First-principles data

1. beryllium-doped 4H-SiC (P6_3mc) containing 1.3×10²¹ cm⁻³ of substitutional Be_Si (2.78% of that sublattice), periodically repeated neutral dopants, h site coordinated by 4 C, r2SCAN lattice constants of the pristine host, site symmetry 3m, no SOC: r2SCAN (remark: the same calculation in HSE06 missed its lab check; another form is close in energy, and other methods may prefer it) conductivity effective mass along c for the undoped host with rigid bands at the same hole concentration 1.08 m_0, optical mass m*_opt normal to c (undoped host, rigid bands, same hole concentration) 1.15 m_0